Within DFT (PBE), AlLu<sub>3</sub>O<sub>6</sub> in Cm, No. 8 (remark: doubtful: it includes the strain energy of another functional's geometry) is found to have a formation energy of -3.18 eV atom⁻¹.
Within DFT (PBEsol), CuMgSe<sub>2</sub> in Pmn2<sub>1</sub>, No. 31 is found to have an electronic DOS in a window of about ±0.2 eV centered on the Fermi energy of 0.634 states/eV per atom.
A neutral Ge-site vacancy in a sheet of GeSb<sub>2</sub>Se<sub>2</sub>Te<sub>2</sub> (supercell size: 28 atoms) was studied in rVV10 (remark: doubtful), where its valence band maximum below the vacuum level equals 5.91 eV.
A two-dimensional structure of ordered W<sub>0.5</sub>Mo<sub>0.5</sub>O<sub>3</sub> in Pm, No. 6 (2-layer) was studied in PBE0@PBE, where its theoretical E<sub>g</sub> (direct) equals 3.870 eV.
A two-dimensional structure of ordered In<sub>0.5</sub>Ga<sub>0.5</sub>S in R3m, No. 160 (2-layer) was studied in PBE+D3(BJ), where its ⟨d<sub>NN</sub>⟩ equals 2.443 Å, its thickness between the outermost atoms equals 12.83 Å and its average layer-to-layer distance equals 7.895 Å.
Within optB88-vdW, Zn4S3Se in Cm is found to have a formation energy of -0.90 eV atom⁻¹.
A neutral Se vacancy (site 4 of 6) in a sheet of BiSb3Se6 (20-atom cell) was studied in r2SCAN meta-GGA, where its theoretical ε(lowest unoccupied) − ε(highest occupied) equals 0.000 eV.
Within PBE0@PBE, a (100)-oriented CsCNS surface in Pnma, No. 62 (4.0 Å thick film) is found to have a theoretical E<sub>g</sub> of 5.90 eV.
Within DFT (PBEsol), Sc<sub>2</sub>Sb<sub>2</sub>SeTe<sub>5</sub> in Cm, No. 8 is found to have a unit-cell edge length a of 14.54 Å, a length of lattice vector b of 3.995 Å and a cell length c of 9.301 Å.
a (110)-oriented NiFeMn<sub>2</sub> surface in P4/mmm, No. 123 (8.0 Å thick film) was studied in r2SCAN meta-GGA, where its net spin moment equals 2.65 Bohr magnetons per atom.
Within AM05, C15b Laves phase SnCu<sub>4</sub>Mg is found to have an electronic DOS in a window of about ±0.4 eV centered on the Fermi energy of 0.192 states/eV per atom.
Within DFT (PBE), the (100) surface of Au3CuSn4 in C2/m (11.0 Å film) is found to have a work function of 4.50 eV.